Computed values

With HSE06, we obtain for Ru on Al's site in alpha-Al2O3 [R-3c] (charge -2, spin 1/2, about C1 symmetry, nucleus: O with 3 Al at 1.77 to 1.90 Å and 1 Ru at 2.10 Å, 2.1 Å from the atom with the most spin) (remark: this charge is never the stable one) a ¹⁷O isotropic hyperfine coupling constant of -4.31 MHz, an anisotropic part b of the ¹⁷O hyperfine interaction (A∥ = a_iso + 2b) of -1.22 MHz, a ¹⁷O CQ of 2.27 MHz, a ηQ of 0.36 and a net spin within the atom's Voronoi cell of 0.005 electrons.